Within HSE06 hybrid DFT, CaCuO₂ (space group #11) is found to have a density of states N(E) averaged over approximately EF ± 0.2 eV of 0.163 states/eV per atom.
La₅As₄Bi (space group #139) (-1% uniaxial strain along [110]) was studied in v2-sregTM, where its density of states N(E) averaged over approximately EF ± 0.2 eV equals 0.074 states/eV per atom.
Zr₃Ti₃Ta₂N₂ (space group #69) was studied in r2SCAN+SOC, where its density of states N(E) averaged over approximately EF ± 0.2 eV equals 0.669 states/eV per atom.
Within BEEF-vdW, Y₂Ti₂Rh₃ (space group #166) (on the lattice of Y2Hf2Rh3) is found to have a density of states N(E) averaged over approximately EF ± 0.2 eV of 0.794 states/eV per atom.
Within r2SCAN meta-GGA, TiMn2Ga (space group Fm-3m) (remark: doubtful) is found to have a density of states N(E) averaged over approximately EF ± 0.2 eV of 0.704 states/eV per atom, a ⟨vF⟩ of 4.172 10⁵ m/s, a spin polarization ratio near the Fermi energy of -28.23 %, an isotropic shear modulus μ (Hill approximation) of 58.14 GPa, an isotropic Young's modulus in the Voigt–Reuss–Hill (VRH) scheme of 142.9 GPa and an elastic stiffness coefficient c11 of 126.7 GPa.
Within DFT-LDA, CaPt₂Au₄ (space group #139) (-2.4% uniaxial strain along [110]) is found to have a density of states N(E) averaged over approximately EF ± 0.2 eV of 0.394 states/eV per atom.
Within HSE06 hybrid DFT, cubic perovskite SrNbO₃ (+1.6% biaxial strain in the (111) plane) is found to have a density of states N(E) averaged over approximately EF ± 0.2 eV of 0.173 states/eV per atom.
Within PBEsol+SOC, ErPtO₂ (space group #166) (on the lattice of ErNiO2) (remark: doubtful) is found to have a density of states N(E) averaged over approximately EF ± 0.2 eV of 1.270 states/eV per atom.
Within DFT-LDA, AgCu₄In₃ (space group #156) (remark: doubtful) is found to have a density of states N(E) averaged over approximately EF ± 0.2 eV of 0.319 states/eV per atom.
Within r2SCAN meta-GGA, PdPtNi₆ (space group #187) (spins ferromagnetic) is found to have a density of states N(E) averaged over approximately EF ± 0.2 eV of 1.692 states/eV per atom, a spin polarization ratio near the Fermi energy of -83.98 % and a largest atomic spin magnetic moment of 0.818 μ_B.
Within DFT-LDA, MoCr4In (space group F-43m) (on the lattice of MoCr4Al) is found to have a density of states N(E) averaged over approximately EF ± 0.2 eV of 0.693 states/eV per atom.
Within rMS-RPBEl, Mg2Ag3PdAl4 (space group P1) (+2.4% uniaxial strain along [100]) is found to have a density of states N(E) averaged over approximately EF ± 0.2 eV of 0.286 states/eV per atom.
Os5Ir (space group Amm2) was studied in DFT-LDA, where its density of states N(E) averaged over approximately EF ± 0.2 eV equals 0.574 states/eV per atom.
Within r2SCAN-L, AuAg₂Se₂ (space group #12) (on the lattice of AuAg2S2) is found to have a density of states N(E) averaged over approximately EF ± 0.2 eV of 0.430 states/eV per atom.
Ti₂ZrRuN₄ (space group #187) (on the lattice of Ti2MoRuN4) was studied in r2SCAN meta-GGA, where its density of states N(E) averaged over approximately EF ± 0.2 eV equals 0.577 states/eV per atom.
Within WC, InAlNSb (space group #156) is found to have a density of states N(E) averaged over approximately EF ± 0.2 eV of 0.278 states/eV per atom.